With hybrid DFT (HSE06), we obtain for niobium substituting for hafnium in baddeleyite-type hafnium(IV) oxide (charge 0, spin 1/2, about C1 symmetry, nucleus: Hf with 7 O at 2.03 to 2.26 Å, 3.28 Å from the atom with the most spin) (remark: hardly checked against measurements for such a metal; the isotropic part lacks core polarization) a principal component of A(¹⁷⁷Hf) with the smallest absolute value of 6.94 MHz, an intermediate-magnitude principal value of the ¹⁷⁷Hf hyperfine tensor of 7.27 MHz and a largest-magnitude principal value of the ¹⁷⁷Hf hyperfine tensor of 8.00 MHz.